r2SCAN-D4//ωB97X-D3(BJ) predicts that the gas-phase ion-pair formation e⁻ + SiEt2 → SiEt⁺ + C2H5⁻ + e⁻ (remark: not checked against measurements) has a thermodynamic threshold energy at 0 K of 10.00 eV.